First-principles data

Compound & Space group & System & Functional & Result \\
\hline
Cs2Cu2Cd2Se3S & Cm & uniaxial ε_[100] = +2.25%, ε_⊥ = 0 & HSE06 & mean nearest-neighbor separation 2.598 Å; shortest bond length from Cd to its first coordination sphere 2.592 Å; longest Cd–neighbour distance in the first coordination sphere 2.709 Å \\
CdHg3S4 & P-43m & under biaxial strain of +3% in the (110) plane, other dimensions fixed & r2SCAN & mean nearest-neighbor separation 2.607 Å; shortest bond length from Hg to its first coordination sphere 2.619 Å; longest Hg–neighbour distance in the first coordination sphere 2.626 Å \\